* θ-aluminum(III) oxide [C2/m], N_O–N_O, charge +1, spin 1/2, on the O site with 3 Al at a mean 1.79 Å and the O site with 3 Al at a mean 1.79 Å, about C2h symmetry: HSE06 (remark: this charge is never the stable one) total aluminum spin population 0.12 electrons, total nitrogen spin population 0.79 electrons, total oxygen spin population 0.09 electrons
* aluminium nitride (AlN), Be_Al–Zn_Al, charge +1, spin 3/2, about Cs symmetry: HSE06 (remark: a lower, rearranged state exists; a state with opposed spins is lower; the ground state is unsure) total aluminum spin population 0.01 electrons, total beryllium spin population 0.01 electrons, total nitrogen spin population 2.87 electrons, total zinc spin population 0.10 electrons